DFT results

## TiTaNi2Al4 intermetallic (Pmm2)
revTPSS results
density of states at the Fermi level: 0.648 states/eV per atom

## ordered W0.375Mo0.625 (C2/m)
PBEsol results
lattice constant a: 10.43 Å
lattice constant b: 8.882 Å
lattice constant c: 2.716 Å
density: 13.81 g/cm³
mean distance to the nearest neighbour: 2.716 Å
β of the conventional cell: 99.92 °

## Sn2Ge7Si (R3m)
PBE results
bulk modulus: 54 GPa

## ordered HgSe0.5Te0.5 (P3m1)
PBEsol results
volume: 32 Å³/atom

## scandium aluminum oxide Sc3AlO6 (Cm)
MACE-MPA-0 (machine-learned potential) results
lowest optical phonon at the zone centre (negative if imaginary): -59.19 cm⁻¹

## β-NaS (P63/mmc), +1.5% biaxial strain in the (11-20) plane
SCAN results
mean electron effective mass: 0.52 m_e

## SnSi2O6 (C2), -2.4% biaxial strain parallel to (010)
rigid-ion Morse (force field) results
remark: doubtful: it relaxed to a cell whose proportions differ from the given one's by over 8%
volume: 14 Å³/atom

## ordered Na0.5Li0.5S (P3m1)
HSE06@PBE results
calculated smallest direct gap: 2.276 eV

## Sn3SSe2 (Immm)
rev-vdW-DF2 results
volume: 27 Å³/atom

## Fe2CoNi intermetallic (Pmmm), +2% biaxial strain parallel to (001)
LDA results
lattice constant a: 2.462 Å
lattice constant b: 3.503 Å
lattice constant c: 4.792 Å
density: 9.213 g/cm³
mean distance to the nearest neighbour: 2.372 Å
shortest distance from Fe to its first shell of neighbours: 2.349 Å

## ordered Cd0.5Hg0.5S0.5Se0.5 (R3m)
PBEsol results
lattice constant a: 4.237 Å
lattice constant c: 20.72 Å
density: 6.557 g/cm³
mean distance to the nearest neighbour: 2.561 Å
shortest distance from Hg to its first shell of neighbours: 2.571 Å
longest distance from Hg to its first shell of neighbours: 2.659 Å

## Ba2LaTaO6 (R-3), +2% biaxial strain in the (0001) plane
PBE results
lattice constant a: 6.324 Å
lattice constant c: 14.67 Å
density: 6.769 g/cm³
mean distance to the nearest neighbour: 2.225 Å
shortest distance from O to its first shell of neighbours: 2.032 Å
longest distance from O to its first shell of neighbours: 2.032 Å

## TeMoO6, 2D sheet, in the unit cell of WMoO6
rVV10 results
remark: doubtful
electron affinity: 8.2 eV

## Ti4Mo4C5 (Cm), +2% biaxial strain in the (010) plane
PBE results
lattice constant a: 10.62 Å
lattice constant b: 6.019 Å
lattice constant c: 6.171 Å
density: 6.523 g/cm³
mean distance to the nearest neighbour: 2.103 Å
shortest distance from C to its first shell of neighbours: 2.076 Å

## lead strontium titanium oxide PbSrTi2O6 (I-42m)
PBE results
density: 6.550 g/cm³
mean distance to the nearest neighbour: 2.122 Å
lattice constant a: 5.581 Å
lattice constant c: 7.920 Å
mean distance from the Ti site to its 6 nearest neighbours: 1.979 Å

## Hf4CN3 (C2/m), initial structure: C2/m, variant 2
r2SCAN results
volume: 12 Å³/atom

## TiGaCl6 (R3)
rVV10 results
formation energy: -1.5 eV/atom

## Sr2CuWO6 (strontium copper tungstate) (Fm-3m), at a pressure of 2 GPa
PBE results
lattice constant a: 7.966 Å
density: 6.814 g/cm³
mean distance to the nearest neighbour: 2.118 Å
mean distance from the Cu site to its 6 nearest neighbours: 2.056 Å

## GaSb (gallium(III) antimonide) (Pm-3m)
r2SCAN results
volume: 23 Å³/atom

## PbTi2SiO8 (P3m1), at a pressure of 2 GPa
LDA results
remark: doubtful
hole mass (harmonic mean over directions): 1.897 m_e

## barium lead zirconium oxide BaPbZr2O6 (Pmm2)
GW (G0W0 from PBE) results
calculated band gap: 4.5 eV

## TaAs2 (tantalum diarsenide) (C2/m), -0.8% biaxial strain parallel to (010)
PBEsol results
volume: 18 Å³/atom

## CdSnO2 (P4mm)
LDA results
volume: 16 Å³/atom

## HfS2 (hafnium(IV) sulfide), 2D sheet
PBE results
mean electron effective mass: 0.44 m_e